First-principles data

[DFT (r2SCAN)] Ni12Sc (I4/mmm, tetragonal): resistivity times mean free path along worst axis = 10.8 ×10⁻¹⁶ Ω m², spin polarisation of current = 56 %
[DFT (r2SCAN)] HfMgY2N (P4/mmm, tetragonal): wavelength (dip in reflectance) = 520 nm, reflectance (dip in reflectance) = 44 %
[DFT (r2SCAN)] Sn2Au3Sr3 (Cmcm, orthorhombic): absorption of a small sphere in water (400 to 700 nm) = 23 μm²/μm³, absorption of a small sphere in water (700 to 1350 nm) = 7.5 μm²/μm³
[r2SCAN+rVV10] ThPbNa2Se4 (P2/m, monoclinic): distance to the next valence band = 0.69 eV
[r2SCAN+rVV10] GeTe2 (Fdd2): gap slope with pressure = -47.7 meV/GPa, calculated gap slope with log volume = 0.84 eV, calculated least direct gap slope with log volume = 1.50 eV, hydrostatic bulk modulus = 17.7 GPa
[DFT (r2SCAN)] GaZrHf2 (P4/mmm, tetragonal): states at the Fermi level = 0.72 per eV per atom
[DFT (r2SCAN)] Co6BP (C2, monoclinic): calculated band gap = 0.00 eV
[DFT (r2SCAN)] MnRbIO6 (P312, trigonal): nearest neighbours (I–O) = 1.89 Å, nearest neighbours (Mn–O) = 1.90 Å, nearest neighbours (Rb–O) = 2.88 Å
[DFT (r2SCAN)] NbAuIn2 (P4/mmm): states at the Fermi level = 0.25 per eV per atom
[r2SCAN with spin–orbit coupling] RbCu2AuS2 (C2/m): valence spin splitting = 0.00 meV, valence spin splitting coefficient α = 0.00 eV Å, conduction spin splitting = 0.00 meV, conduction spin splitting coefficient α = 0.00 eV Å
[r2SCAN+rVV10] Bi2Ca4S (I4_1/acd, tetragonal): calculated band gap = 1.20 eV
[DFT (r2SCAN)] ZnGaON (P3m1): electrons per atom (filled shells, O 2p) = 5.2, band centre from the valence band top (filled shells, O 2p) = -5.12 eV, electrons per atom (filled shells, N 2p) = 4.5, band centre from the valence band top (filled shells, N 2p) = -3.41 eV
[DFT (r2SCAN)] MnPd8Te2 (C2/m): net magnetic moment = 0.00 μB/atom
[r2SCAN+rVV10] C10H16Ag2Br4N4 (P21/c): gap slope with pressure = 42.5 meV/GPa, calculated gap slope with log volume = -0.67 eV, calculated least direct gap slope with log volume = -0.64 eV, hydrostatic bulk modulus = 15.9 GPa
[DFT (r2SCAN)] PaLi2Cl6 (P4_2/mnm, tetragonal): magnetisation = 0.052 T
[r2SCAN+rVV10] BiSn2Zn (R3m, rhombohedral): interband ε2 (0.5 eV) = 179, interband ε2 (0.75 eV) = 101, interband ε2 (1 eV) = 57, interband ε2 (1.25 eV) = 35, interband ε2 (1.5 eV) = 30, interband ε2 (2 eV) = 18
[r2SCAN+U] PtFeLiO4 (Imma, orthorhombic): largest spin moment within a sphere = 4.01 μB, best other order less best altermagnet = -28 meV per magnetic atom
[DFT (r2SCAN)] Al3RhNb2 (P6_3/mmc, hexagonal): field gradient Vzz (Al) = -1.23 ×10²¹ V/m², field gradient's asymmetry (Al) = 0.09, quadrupole coupling size (Al) = 4.36 MHz, highest NQR line (Al) = 1.31 MHz
[DFT (r2SCAN)] Al2Sc4Y (R-3m, rhombohedral): permittivity at 633 nm (ε1) = 4.4, permittivity at 633 nm (ε2) = 21
[r2SCAN+rVV10] MgBaGeS4 (Fdd2, orthorhombic): hole mass (along b) = 1.6 m_e, hole mass (along c) = 3.0 m_e, hole mass (along a) = 3.0 m_e
[DFT (r2SCAN)] SnEuF7 (P2_1/c, monoclinic): sizes of spin moments (with spin-orbit coupling, Eu) = 5.84 μB, net spin moment (with spin-orbit coupling) = 5.98 μB per formula unit
[DFT (r2SCAN)] Sr8In2Ge (C2/m): formation energy = -0.39 eV/atom
[DFT (r2SCAN)] Sn3ZnMg4 (P4/mmm, tetragonal): states at Fermi level with spin-orbit coupling = 0.37 per eV per atom
[DFT (r2SCAN)] Y5PS4 (I4/m, tetragonal): daylight through a 10 nm film = 85 %, width of hyperbolic range = 0.00 eV, mean interband ε2 from 800 to 2500 nm = 3.3